Within r2SCAN on HSE06 geometries, Ir on Ge's site in rutile GeO2 (P42/mnm) (charge +1, spin 1, about D2h symmetry, nucleus: Ge with 6 O at 1.85 to 1.92 Å, 2.94 Å from the atom with the most spin, mean of 2 alike) is found to have a quadrupole coupling eQVzz/h of ⁷³Ge of 19.7 MHz and a net spin on the atom (in its Voronoi cell) of -0.003 electrons. Ge on Al's site next to a vacancy of N in wurtzite AlN (P63mc) (charge -1, spin 1/2, about Cs symmetry, nucleus: Ge with 3 N at 1.98 to 2.01 Å, part of the defect, 2.86 Å from the atom with the most spin) was studied in r2SCAN on HSE06 geometries (remark: this charge is never the stable one), where its quadrupole coupling eQVzz/h of ⁷³Ge equals 50.8 MHz and its net spin on the atom (in its Voronoi cell) equals 0.091 electrons. A Ge-for-Ga substitution paired with a Li-for-Ga substitution in wurtzite gallium nitride (charge 0, spin 1/2, about Cs symmetry, nucleus: Ge with 4 N at 1.83 to 1.89 Å, part of the defect, 5.12 Å from the atom with the most spin) was studied in DD-PBE0 on HSE06 geometries, where its quadrupole coupling eQVzz/h of ⁷³Ge equals 21.7 MHz and its net spin on the atom (in its Voronoi cell) equals 0.001 electrons.